Computed values

## (112) symmetric tilt grain boundary about the [1-10] axis in θ-CuAl2, with Mg replacing Al, solute concentration per unit boundary area: 1.21 nm⁻²
DFT-PBEsol results
remark: not checked against measurements; may include another fault beside the boundary; a lower structure may exist
segregation energy at the most favorable site relative to the corresponding bulk CuAl2 site, negative if segregating: -0.38 eV